Calculations on the C_i–Ti_Si pair in 4H-SiC (4H polytype, charge +1, spin 1/2, on the quasi-cubic site of Si, about Cs symmetry, nucleus: C with 1 C at 1.29 Å, 1 Si at 1.78 Å and 1 Ti at 2.07 Å, part of the defect, 1.29 Å from the atom with the most spin) with DD-PBE0 on HSE06 geometries (remark: this charge is never the stable one) yield an isotropic ¹³C hyperfine coupling a of -10.3 MHz, an axial ¹³C hyperfine coupling b (A∥ = a + 2b) of 15.9 MHz and a net spin on the atom (in its Voronoi cell) of 0.137 electrons.